Simulation summary

| Formula | Case | Functional | Remark | Result |
|---|---|---|---|---|
| amorphous HfO2 with 6.7 OH/nm² | reaction O-H* + InCp → O-In* + CpH (InCp = (cyclopentadienyl)indium) at a full inhibitor layer of (dimethylamino)trimethylsilane (bound by SiMe3(NMe2) + H* → SiC3H9* + C2H7N; 2.5 per nm²), lateral cell area 1.19 nm², under 10 Pa of gas | transition-state theory on ωB97M-V//r²SCAN+rVV10 | not checked against measurements; one patch of a glass that a learned potential made; with estimated vibrations | Arrhenius activation energy of the reaction from the adsorbed state (250 °C) 1.28 eV; log10 of the rate constant of the reaction from the adsorbed state in s⁻¹ (250 °C) 0.2; log10 of the reverse rate constant in s⁻¹ (250 °C) 2.3; Arrhenius activation energy of desorption of the gaseous product (250 °C) 0.48 eV; log10 of the rate constant of desorption of the gaseous product in s⁻¹ (250 °C) 11.3; log10 of the reaction probability per collision (250 °C) -9.6 |
| bare Ru(0001) | reaction AlH3(NMe3) → AlH2(NMe3)* + H* (AlH3(NMe3) = trihydrido(trimethylamine)aluminium) at a full inhibitor layer of butanethiol (bound by BuSH → C4H9S* + ½ H2; 5.7 per nm²), less one molecule per cell,, 1.57 nm² cell, gas at 10 Pa | transition-state theory on r²SCAN+rVV10 | not checked against measurements; from a constrained structure, not a true saddle; other bonds change too; the top may be a constrained point on the way into the layer; with estimated vibrations | log10 of the net rate per site in s⁻¹, ignoring competing reactions (150 °C) -1.9; log10 of the net rate per site in s⁻¹, ignoring competing reactions (250 °C) -1.6; log10 of the net rate per site in s⁻¹, ignoring competing reactions (350 °C) -1.4 |